Calculated properties

DD-r2SCANH with spin-orbit coupling run on NaReO₄ [No. 63] finished: computed VBM–CBM gap = 8.1 eV